Computed values

AuPd (P-6m2) / r2SCAN / bulk modulus B 170 GPa
monoclinic Zr$_3$Ti$_6$CN$_2$ (C2/m) / PBEsol / bulk modulus B 143 GPa
monoclinic MoTeSe (Cm) / rVV10 / bulk modulus B 43 GPa
monoclinic K$_3$LaY$_2$Te$_6$ (C2/m) / PET-OMAD-S (machine-learned potential) / bulk modulus B 28 GPa
trigonal CsKSeF$_6$ (P312) / PET-MAD-S 1.6+D3(BJ) (machine-learned potential) / bulk modulus B 16 GPa
Ti4CoCuAl4 (Amm2) / SevenNet-l3i5 (machine-learned potential) / bulk modulus B 124 GPa
MoAs2 (C2/m), at 5 GPa / PBEsol / bulk modulus B 180 GPa
Ni2CuGa3 (P-3m1) / PBEsol / bulk modulus B 158 GPa
tetragonal ZrRhAl$_2$ (P4/mmm) / PBEsol / bulk modulus B 146 GPa
trigonal CsK$_2$F$_3$ (P$\bar{3}$m1) / N12 / bulk modulus B 28 GPa
monoclinic MgCdHgTe$_3$ (Cm) / PET-OMAD-S (machine-learned potential) / bulk modulus B 37 GPa
trigonal Li$_2$BaCaSb$_2$ (P$\bar{3}$m1) / MACE-MPA-0 (machine-learned potential) / bulk modulus B 36 GPa
orthorhombic BeHgCdTe$_3$ (Imm2) / PBEsol / bulk modulus B 47 GPa
orthorhombic ZrTiSi$_2$ (Amm2) / SevenNet-l3i5 (machine-learned potential) / bulk modulus B 133 GPa
rhombohedral CdHg$_2$Zn$_2$Te$_5$ (R3m) / PBEsol / bulk modulus B 44 GPa
rhombohedral CaPtAl$_2$ (R3m) / PBEsol / bulk modulus B 70 GPa